Simulation summary

compound, case, theory, remark, result
gaseous CH3F, name: fluoromethane, ωB97M-V//ωB97X-D3(BJ), -, vertical ionization energy 13.06 eV; IP_ad 12.28 eV
gaseous AlMe2I, name: iododimethylaluminium, PBE0-D3(BJ)//ωB97X-D3(BJ), -, vertical ionization energy 9.14 eV; IP_ad 8.97 eV
gaseous GaMe2(vinyl), name: dimethyl(vinyl)gallium, r2SCAN-D4//ωB97X-D3(BJ), not checked against measurements, vertical ionization energy 9.18 eV; IP_ad 8.39 eV
gaseous MoPhCl5, name: pentachloro(phenyl)molybdenum, r2SCAN-D4//ωB97X-D3(BJ), not checked against measurements, vertical ionization energy 8.83 eV; adiabatic ionization energy (AIE) including structural rearrangement of the cation 6.61 eV; EA_v 3.69 eV; EA_ad 4.10 eV; E(neutral) − E(anion) at the anion's equilibrium geometry 4.12 eV